With DFT-HSE06, we obtain for phi-AgIn$_2$ (I4/mcm) (-3% biaxial strain in the (001) plane, other dimensions held) (remark: doubtful: the k-mesh, or the interpolation on it, may be too coarse) an energy relative to the unstrained cell of 17.29 meV/atom.